[perturbation theory (r2SCAN)] tetragonal BaLa₂ZnS₅ (barium lanthanum zinc sulfide) [I4/mcm, No. 140]: ion-clamped dielectric constant passed to AMSET = 6.3
[perturbation theory (r2SCAN)] tetragonal Zn₂GeSiAs₄ [I-4, No. 82], temperature: 300, bands: hse06, carriers: electrons, doping: 19: ion-clamped dielectric constant passed to AMSET = 12.1
[perturbation theory (r2SCAN)] orthorhombic YBiTe₃ (yttrium bismuth telluride) [Fddd, No. 70], temperature: 600, bands: hse06, carriers: holes, doping: 19: ion-clamped dielectric constant passed to AMSET = 10.7
[perturbation theory (r2SCAN)] rhombohedral Pb₂SeS [R-3m, No. 166], temperature: 600, bands: hse06, carriers: holes, doping: 19: ion-clamped dielectric constant passed to AMSET = 15.9